Simulation summary

HSE06 on r2SCAN+rVV10 geometries gives non-polar orthorhombic (Pbcn) Hf0.75Zr0.25O2 with Ti on 6.25% of the cation sites (stress-free, one quasi-random Hf23Zr7Ti2O64 cell) (remark: not checked against measurements) a computed Eg (counting any defect levels) of 5.28 eV.
r²SCAN predicts that polar orthorhombic (Pca21) HfO2 with Sr on 6.25% of the cation sites and compensating vacancies on 3.12% of the O sites (clamped to the polar phase's (111) plane at -2% biaxial strain, in its own lowest orientation, one quasi-random Hf30Sr2O62 cell) (remark: not checked against measurements) has a computed Eg (counting any defect levels) of 4.35 eV.
HSE06 on r2SCAN+rVV10 geometries gives Lu:HfO2 in the non-polar Pbcn phase, with Lu on 6.25% of cation sites and compensating V_O on 1.56% of O sites (εxx = εyy = -2% referred to the polar phase's (001) plane, this phase's own lowest-energy orientation, one SQS realization, Hf30Lu2O63) (remark: not checked against measurements) a computed Eg (counting any defect levels) of 5.20 eV.
r²SCAN predicts that antipolar o-HfO2 (Pbca) with Ti substituted at 12.5% of the cation sites (εxx = εyy = 0% referred to the polar phase's (001) plane, this phase's own lowest-energy orientation, one SQS realization, Hf28Ti4O64) (remark: not checked against measurements) has a computed Eg (counting any defect levels) of 3.27 eV.
HSE06 on r2SCAN+rVV10 geometries gives vacancy-compensated Be-doped Pca2₁ ZrO2, Be on 3.12% of cation sites and vacancies on 1.56% of O sites (film orientation (111), biaxial strain 0%, one Zr31BeO63 SQS, switching path: uniform, via tetragonal) a computed Eg (at the transition state) of 5.55 eV.
DD-PBE0 on r2SCAN+rVV10 geometries gives a perovskite superlattice with BaTiO3 and CaTiO3 layered parallel to the (111) plane (space group P1, fully relaxed cell, 3/1 cation-plane repeat) (remark: not checked against measurements) a computed Eg of 3.48 eV.
LDA gives Gd-substituted Pbca HfO2 (antipolar orthorhombic), Gd/(all cations) = 6.25%, compensating O vacancy site fraction = 1.56% (εxx = εyy = +2% referred to the polar phase's (001) plane, this phase's own lowest-energy orientation, one SQS realization, Hf30Gd2O63) (remark: not checked against measurements; 4f levels left out) a computed Eg (counting any defect levels) of 3.85 eV.
HSE06 on r2SCAN+rVV10 geometries gives zinc blende AlN with Be on 25% of the cation sites and Si on 25% of the cation sites (stress-free, one quasi-random Al24Be12Si12N48 cell) (remark: this method missed its lab check) a computed Eg (counting any defect levels) of 3.79 eV.